{"compound": "Mg2GaSbO6", "space_group": "R3", "method": "r²SCAN", "E_f [eV per atom]": -2.29}
{"compound": "Cu16Cd7MnSi8S32", "space_group": "Cm", "method": "HSE06", "E_f [eV per atom]": -0.67}
{"compound": "Cu2BeGeSe4", "space_group": "I-4", "method": "HSE06+D3", "E_f [eV per atom]": -0.47}
{"compound": "Rb2Ti2O5", "space_group": "C2/m", "method": "r²SCAN", "E_f [eV per atom]": -2.90}